First-principles data

a C vacancy near the interface of SiO2 on 4H-SiC(11-20), 2.2 Å into the 4H-SiC from interface 2, at a site bonded to 4 Si; HSE06 (remark: one site in one model); net spin moment (charge state -2) 0.00 μB; shortest distance across the vacancy, Si-Si (charge state -2) 2.44 Å
near-interface oxygen vacancy in a-SiO2/a-InGaZnO4, structural model 2, 0.5 Å from interface 2 in a-SiO2, coordinated by 1 Si and 2 Zn; HSE06 (remark: one site in one model); net spin moment (charge state 0) 0.00 μB; shortest distance across the vacancy, Si-Zn (charge state 0) 2.41 Å
substitutional carbon (C_O) with additional fluorine near the a-Al2O3/a-InGaZnO4 heterointerface, 2.8 Å deep in a-InGaZnO4, measured from interface 1; HSE06 (remark: one site in one model); net spin moment (charge state +3) 0.00 μB